r²SCAN+rVV10 predicts that PoSnTh (space group I4/mmm, No. 139) has a magnetic moment per atom of 0.00 μB per atom. r²SCANh gives aluminum nitride (AlN) a magnetic moment per atom of 0.00 μB per atom. r²SCAN+D4 predicts that ZrBrCl2 (space group Cmcm) has a magnetic moment per atom of 0.00 μB per atom. r2SCAN predicts that AlF6LiNa2 (space group R-3, No. 148) has a magnetic moment per atom of 0.00 μB per atom. r2SCAN gives NaNb2RbS4 (space group P-3m1, No. 164) a magnetic moment per atom of 0.00 μB per atom. PBE predicts that AgGeCl3 (space group R-3) has a magnetic moment per atom of 0.00 μB per atom. PBE gives Al2GaNi2 (space group P-3m1, No. 164) a magnetic moment per atom of 0.00 μB per atom. PBEsol gives B4CScTi2 (space group R-3m, No. 166) a magnetic moment per atom of 0.00 μB per atom. r²SCAN+rVV10 predicts that La4Th (space group I4/mmm) has a magnetic moment per atom of 0.00 μB per atom. r2SCAN predicts that LiPdCu6 (space group P4/mmm) has a magnetic moment per atom of 0.00 μB per atom. r2SCAN predicts that Ba2P (space group Pnma, No. 62) has a magnetic moment per atom of 0.32 μB per atom. r2SCAN gives Ag4AlO2 (space group R-3m) a magnetic moment per atom of 0.00 μB per atom. r²SCAN+rVV10 predicts that Cl2OSW (space group Imm2, No. 44) has a magnetic moment per atom of 0.00 μB per atom. PBEsol gives Li4BaZn4 (space group P-3m1) a magnetic moment per atom of 0.00 μB per atom. PBEsol gives CdPbS2 (space group R-3m, No. 166) a magnetic moment per atom of 0.00 μB per atom. r2SCAN gives KZn2ScS4 (space group P-3m1) a magnetic moment per atom of 0.00 μB per atom.